DFT results

Q: What does DFT-r2SCAN give for the complex formed by substitutional B on the C site and substitutional B on the Si site in 4H-silicon carbide (4H polytype, charge 0, on the C site with 4 Si at 1.89 Å and the Si site with 4 C at 1.89 to 1.90 Å, atom: C with 1 B at 1.64 Å and 3 Si at 1.92 to 1.93 Å, 1.6 Å from the defect)?
A: The Bader charge of C (ground state) is -2.58 e and the change in the Bader charge of C (from the perfect crystal) is 0.15 e.

Task: estimate the r²SCAN on r²SCAN+rVV10 geometries result for a C atom (bonded to 3 H and C, and to Ru of the surface) of intact adsorbed Mo(NtBu)2(NMe2)2 on Ru(0001), with a quarter layer of O in hcp hollows (2×2) (coverage 0.57 per nm²).
Answer: Bader charge of C (ground state) -0.12 e, Bader charge of C (with the core hole, counting its charge) -1.16 e and adsorbate's gain of Bader electrons with the core hole (which overstates the charge transfer) 0.53

Q: What does r²SCAN on r²SCAN+rVV10 geometries give for a C atom (bonded to 3 H and C) of intact adsorbed Pt(MeCp)Me3 on bare (0001) face of beta-Si$_{3}$N$_{4}$ (adsorbate coverage of 0.67 per nm²) (remark: the surface is metastable, as it has a lower form; partly dissociated, with a bond stretched by over 18%; at best metastable, as a reacted form is lower)?
A: The Bader charge of C (ground state) is 0.03 e, the Bader charge of C (with the core hole, counting its charge) is -1.11 e and the adsorbate's gain of Bader electrons with the core hole (which overstates the charge transfer) is 0.17.

Q: What does r²SCAN on r²SCAN+rVV10 geometries give for a C atom (bonded to H and 2 C; one of 4 alike) of intact adsorbed benzotriazole on distorted form of the adsorbate-free c-TaN(100) surface (adsorbate coverage of 0.65 per nm²) (remark: the thin slab distorts; the surface is metastable, as it has a lower form)?
A: The Bader charge of C (ground state) is -0.15 e, the Bader charge of C (with the core hole, counting its charge) is -1.25 e, the adsorbate's gain of Bader electrons with the core hole (which overstates the charge transfer) is 0.72 and the range of the initial-state C 1s shifts over the like atoms (highest less lowest) is 0.31 eV.

Q: What does r²SCAN on r²SCAN+rVV10 geometries give for a C atom (bonded to 2 F and C) of intact adsorbed hexafluorobutadiene on surface-hydroxylated m-ZrO$_{2}$($\bar{1}$11) (4.5 OH_br/nm²) (adsorbate coverage of 0.75 per nm²)?
A: The Bader charge of C (ground state) is 1.06 e, the Bader charge of C (with the core hole, counting its charge) is 0.27 e and the adsorbate's gain of Bader electrons with the core hole (which overstates the charge transfer) is 0.21.

Task: estimate the r²SCAN on r²SCAN+rVV10 geometries result for a C atom (bonded to 3 H and C; one of 2 alike) of intact adsorbed ZnEt2 on clean a-Al$_{2}$O$_{3}$ slab (adsorbate coverage of 0.90 per nm²) (remark: one small patch, and a learned potential made the glass; at best metastable, as a reacted form is lower; a bond of the surface opens).
Answer: Bader charge of C (ground state) 0.01 e, Bader charge of C (with the core hole, counting its charge) -1.08 e, adsorbate's gain of Bader electrons with the core hole (which overstates the charge transfer) 0.10 and range of the initial-state C 1s shifts over the like atoms (highest less lowest) 0.23 eV

Q: What does r²SCAN on r²SCAN+rVV10 geometries give for a C atom (bonded to H, 2 C and Mg; one of 6 alike) of intact adsorbed MgCp2 on amorphous SiO$_{2}$ with a surface OH density of 4.1 nm⁻² (adsorbate coverage of 0.69 per nm²) (remark: one small patch, and a learned potential made the glass; the surface is metastable, as it has a lower form; partly dissociated, with a bond stretched by over 18%)?
A: The Bader charge of C (ground state) is -0.16 e and the range of the initial-state C 1s shifts over the like atoms (highest less lowest) is 0.23 eV.

Task: estimate the r²SCAN on r²SCAN+rVV10 geometries result for a C atom (bonded to 3 H and C) of intact adsorbed EtOH on pristine (10$\bar{1}$0)-oriented slab of wurtzite-phase ZnO (adsorbate coverage of 0.75 per nm²).
Answer: Bader charge of C (ground state) -0.03 e, Bader charge of C (with the core hole, counting its charge) -1.12 e and adsorbate's gain of Bader electrons with the core hole (which overstates the charge transfer) 0.13